Computed values

1. MnBrF2 (P4/mmm): r2SCAN+U volume per atom 19.4 Å³/atom
2. Ba3Hf2O7 (I4/mmm): r²SCAN net magnetization 0.00 μB/atom
3. Co4F15 (P1): r2SCAN+U net magnetization 0.26 μB/atom
4. CrMn2Br2Cl4 (Pnnm): r2SCAN+U+rVV10 volume per atom 23.7 Å³/atom